| compound | space group | method | abs(C_Q) for Hf [MHz] | frequency of the uppermost Hf NQR line [MHz] |
|---|---|---|---|---|
| CaHfO3 (calcium hafnium oxide) | P4mm, No. 99 | r²SCAN | 391 | 83.7 |